[Meep, on r2SCAN with the gap of HSE06] In2Nb4O11 [R-3c]: wire-grid polarizer extinction ratio at 248 nm = 55.0 dB, optical transmission through the wire-grid polarizer (WGP) at 248 nm = 40 %
[r2SCAN, at 300 K with vibrations] CaPd3Se4 [Pm-3n]: r2SCAN volume at 300 K including vibrational effects = 21.58 Å³ per atom
[r2SCAN+rVV10] SnBi₈Se [R-3m]: wavenumber of the lowest optical phonon at the Γ point = -86 cm^-1, frequency of the highest optical mode at q = 0 neglecting LO–TO splitting = 119 cm^-1
[HSE06] FeAl2N3 [I-4m2]: calculated smallest valence-to-conduction band separation at the same k-point = 3.70 eV
[r²SCAN] BeNb2O4 [P63/mmc], (0001) surface: valence band maximum below the vacuum level = 4.0 eV
[r²SCAN] Be2GeO4 [Pc], (010) surface: valence band maximum below the vacuum level = 7.3 eV
[PBEsol] Re₄RuAl₃ [P4/mmm]: bulk elastic modulus = 257 GPa
[a learned potential, at 300 K with vibrations, on a structure that the potential relaxed and DFT didn't] LiNiAsO₄ [Imma]: finite-temperature volume V at 300 K (MLIP, vibrations included) = 9.62 Å³ per atom